With r2SCAN with hybrid band edges, we obtain for an a-Tb₀.₆P₀.₄O₁.₉ gate dielectric on Ge₇Sn (remark: a learned potential made the glass; this method failed its lab check; 4f levels left out) an electron barrier of 3.927 eV and a hole barrier of 3.334 eV.

With r2SCAN+rVV10, we obtain for MgF₂ (100) covered by NiAl (110) (remark: this method failed a lab check: a work of adhesion's change between two substrates) a work of separation of 0.33 J/m², a work of adhesion (at most twice the metal's surface energy) of 0.33 J/m² and a contact angle of 146 degrees.

Calculations on a film of cubic Cu₃NbSe₄ (110) on tetragonal AlInP₂ (112) [zincblende (110)] with r2SCAN+rVV10 with HSE06 band edges yield a valence offset (film less substrate) of 0.03 eV and a conduction offset (film less substrate) of -0.01 eV.

With r2SCAN, we obtain for BAs (001) covered by CuAl an interface energy of 1.21 J/m².

Calculations on a largely disordered Ba/a-Al₂O₃ stack, with 4.5 O/nm² at the interface with r2SCAN (remark: a learned potential made the glass) yield a work function of the parted electrode of 2.533 eV.

With r2SCAN+rVV10 with dielectric-dependent hybrid r2SCAN band edges, we obtain for I-42d MgSiAs2(101) on I-42d AgAlS2(101), fit 3 (remark: this method missed its lab check) a valence offset (film less substrate) of 0.79 eV and a conduction offset (film less substrate) of -1.04 eV.

With r2SCAN, we obtain for a Ti₃Nb/a-ZrO₂ stack (remark: a learned potential made the glass) a work function of the parted electrode of 3.661 eV and a unrelaxed work of separation of 4.560 J/m².

With r2SCAN+rVV10, we obtain for Pnma Sb2S3(100) on Im-3 IrP3(110) a work of separation of 1.07 J/m², a shortest distance across of 2.10 Å and an interface dipole of 0.33 eV.